When Pt2Si (P63/mmc) (using the Ni2Si cell parameters) is calculated with GGA-PBEsol, the density of states N(E) averaged over approximately E_F ± 0.2 eV is 0.357 states/eV per atom.